Simulation summary

| compound | symmetry | theory | formation energy per atom [eV/atom] |
|---|---|---|---|
| rhombohedral Ni2CoFe | R3m, #160 | DFT-PBEsol | 0.08 |
| tetragonal NbYO4 | I-4m2, #119 | MACE-MPA-0 (machine-learned potential) | -3.17 |